Calculated properties

crystal  space group  theory  lowest optical phonon at the zone centre (negative if imaginary) [cm⁻¹]
orthorhombic Mg$_2$SnS$_3$  Immm  DFT-r2SCAN  67.37